## Ac2Cu (No. 164)
linear response in PBEsol results
total EPC strength: 0.92